With PBE, we obtain for SnSi3Ge4 (space group Amm2) (biaxial ε∥ = -1%, (001) plane) a volume per atom of 23.5 Å^3/atom.

Calculations on Ga2Al2SiO8 (space group Cm) (biaxial ε∥ = -0.75%, (001) plane) with MACE-MPA-0+D3(BJ) (machine-learned potential) yield an E_strain of 1.234 meV atom⁻¹ and a half-trace of the in-plane stress tensor (compression negative) of -2.598 GPa.

With PBEsol, we obtain for the tin silicide SnSi2 (space group I4/mmm) (biaxial ε∥ = -2.25%, (110) plane) a lattice strain perpendicular to the (110) planes of 0.729 %.

With AM05, we obtain for Au2Na intermetallic (space group Fd-3m) a DOS within ~0.2 eV of EF of 0.243 states/eV per atom.

With MACE-MPA-0 (machine-learned potential), we obtain for the indium gallium aluminum antimonide In2GaAlSb4 (space group Cm) (biaxial ε∥ = +4.5%, (001) plane) an E_strain of 26.85 meV atom⁻¹ and a half-trace of the in-plane stress tensor (compression negative) of 2.807 GPa.

With r²SCAN, we obtain for the lithium iron manganese oxide LiFeMnO4 (space group Imma) a largest single-site spin moment (m_max) of 4.110 μ_B.

With HSE06, we obtain for a sheet of Si2AsP (+4% biaxial strain in its plane) (remark: doubtful) a VBM depth below vacuum of 6.07 eV.

With PET-OMat-S (machine-learned potential), we obtain for L21-Ni2TiAl a formation energy from the elements of -0.63 eV atom⁻¹.